We ran DFT-PBE on BaHgO₂ [R-3m] (remark: doubtful) and found that its reciprocal of the direction-averaged inverse hole effective mass is 1.404 m_e.
When ordered Ga₀.₅Al₁.₅O₃ [R3] (+1.2% isotropic strain within the (0001) plane) is calculated with PBE+D3, the reciprocal of the direction-averaged inverse hole effective mass is 1.881 m_e.